DFT-r2SCAN run on Ta₃B₄ in Immm, calculated at 300 K (remark: metallic, and in good metals electrons carry most of the heat; the lattice part leaves out scattering by electrons, so may be too high) finished: electronic thermal conductivity κ_e at room temperature estimated using the Wiedemann-Franz law = 76 W/(m K), phonon thermal conductivity = 57 W/(m K), lattice thermal conductivity κ_l in the absence of isotopic disorder = 58 W/(m K), κ_ph with boundary scattering for 100 nm grains = 24 W/(m K), lattice thermal diffusivity = 20 mm²/s, C_V/V = 2.84 MJ/(m³ K), anharmonic phonon line width in % of frequency (heat-capacity-weighted average) = 0.43
r²SCAN+rVV10 and r²SCAN run on aluminum chloride oxide in Pmmn finished: frequency of the strongest IR mode = 350 cm^-1, I_IR of the strongest band = 661 km/mol, infrared intensity sum = 1716 km/mol, ω_LO,max = 810 cm^-1
DFT-HSE06 run on MgFeV(P₂O₇)₂ in P1 finished: high-frequency dielectric constant ε_∞ = 2.86, refractive index n = 1.69, refractive index anisotropy (Δn) = 0.082, below-bandgap Fresnel reflectance = 0.066, α_e = 23.7 Å³ per formula unit
DFT-r2SCAN run on sodium tetrafluoroaurate(III) in I4/mcm finished: ω_LO,max = 626 cm^-1